Calculated properties

Within HISS, a slab model of the (001) surface of Au2Cu3Al2 (approximately 13 Å thick, indexed in the ordered unit cell, with In on the outermost Al sites) (remark: doubtful) is found to have an electron work function of 4.26 eV.